With PBEsol on HSE06 geometries, we obtain for substitutional Ti on the In site paired with an O self-interstitial in bixbyite In2O3 (charge 0, spin 1/2, on the In site with 6 O at a mean 2.19 Å, about C1 symmetry, nucleus: In with 6 O at 2.13 to 2.25 Å, 3.03 Å from the atom with the most spin) (remark: this charge is never the stable one; the isotropic part lacks core polarization) an isotropic ¹¹⁵In hyperfine coupling a of -48.3 MHz and an axial ¹¹⁵In hyperfine coupling b (A∥ = a + 2b) of -1.17 MHz.

With hybrid DFT (HSE06), we obtain for an O self-interstitial in GaInO4Zn (P2/m, No. 10) (Ga and Zn ordered in rows, charge +1, spin 1/2, about Cs symmetry, nucleus: In with 6 O at 2.16 to 2.24 Å, 4.64 Å from the atom with the most spin) (remark: the state is in doubt; the isotropic part lacks core polarization) an isotropic ¹¹⁵In hyperfine coupling a of -10.3 MHz and an axial ¹¹⁵In hyperfine coupling b (A∥ = a + 2b) of 0.20 MHz.